First-principles data

Task: estimate the DFT-PBEsol result for triclinic Ga2Au8Sc (#2).
Answer: density of states within about 0.4 eV of the Fermi energy 0.293 states/eV per atom, Hill shear modulus 25.57 GPa, isotropic Young's modulus in the Voigt–Reuss–Hill (VRH) scheme 72.39 GPa, Poisson's ratio (Hill) 0.416, aggregate compressional wave velocity VP 3.357 km/s and polycrystalline shear wave velocity 1.276 km/s